According to MACE-MPA-0 (machine-learned potential), CdGa4SSb4 (space group R3m, rhombohedral) (+0.8% uniaxial strain along [11-20]) has a ΔE vs. the undeformed cell of 0.351 meV/atom and a σ (uniaxial, tension positive) of 0.482 GPa.

At the r²SCAN+rVV10 level, C6H8Cl2N2Ni (space group P2/c, monoclinic) (at 6 GPa) shows a softest optical mode frequency at q = 0 (negative if unstable) of -48.30 1/cm.

According to HISS, Au7Pt (space group I4/mmm, tetragonal) has a mean atomic volume of 17.2 Å³/atom.

According to LDA, MoIrCo3Ni3 (space group P-4m2) (remark: doubtful) has a mean atomic volume of 11.0 Å³/atom.